Simulation summary

formula	symmetry	theory	interband ε2 (0.5 eV)	interband ε2 (0.75 eV)	interband ε2 (1 eV)	interband ε2 (1.25 eV)	interband ε2 (1.5 eV)	interband ε2 (2 eV)
LiNi3Si	Cmcm	r²SCAN	87	37	23	19	17	15